Simulation summary

- hexagonal elemental ruthenium [P63/mmc], decohesion at a (0001) layer of manganese atoms substituting for ruthenium, manganese sheet concentration 3.95/nm², equivalent to 1 in every 4 primitive planar cells, neutral supercell, split at an interlayer distance of 2.13 Å: PBEsol on rescaled r²SCAN geometries (remark: not checked against measurements) change in the rigid work of separation per Mn atom (from the pure crystal's) -0.19 eV, peak traction (in rigid separation, estimated at r2SCAN's peak opening) 40.9 GPa, relative change in the peak traction (from the pure crystal's, estimated at r2SCAN's peak opening) -2.9 %